When Pd6Cu2Sn (#12) is calculated with r2SCAN, the mean Bader basin volume (Pd) is 15.7 Å³, the mean Bader basin volume (Cu) is 11.5 Å³ and the mean Bader basin volume (Sn) is 15.2 Å³.
We ran r2SCAN on Pt12Si5 (P4/n) and found that its mean Bader basin volume (Pt) is 17.7 Å³ and its mean Bader basin volume (Si) is 8.0 Å³.
When SrRu2Al10 (#63) is calculated with r2SCAN, the mean Bader basin volume (Sr) is 17.0 Å³, the mean Bader basin volume (Ru) is 36.2 Å³ and the mean Bader basin volume (Al) is 12.6 Å³.
We ran r2SCAN on Ca3Mg2Au4 (#12) and found that its mean Bader basin volume (Ca) is 14.6 Å³, its mean Bader basin volume (Mg) is 8.0 Å³ and its mean Bader basin volume (Au) is 38.3 Å³.
We ran r2SCAN on BaPd2AuP (P4/nmm) and found that its mean Bader basin volume (Ba) is 23.5 Å³, its mean Bader basin volume (Pd) is 20.0 Å³, its mean Bader basin volume (Au) is 22.7 Å³ and its mean Bader basin volume (P) is 17.1 Å³.
When Y4Ni3Au (#25) is calculated with r2SCAN, the mean Bader basin volume (Y) is 16.7 Å³, the mean Bader basin volume (Ni) is 23.8 Å³ and the mean Bader basin volume (Au) is 29.9 Å³.
When SrInAl (#46) is calculated with r2SCAN, the mean Bader basin volume (Sr) is 21.1 Å³, the mean Bader basin volume (In) is 34.1 Å³ and the mean Bader basin volume (Al) is 27.1 Å³.
When Sr2AuGaP (#11) is calculated with r²SCAN+rVV10, the mean Bader basin volume (Sr) is 20.7 Å³, the mean Bader basin volume (Au) is 36.4 Å³, the mean Bader basin volume (Ga) is 17.2 Å³ and the mean Bader basin volume (P) is 38.5 Å³.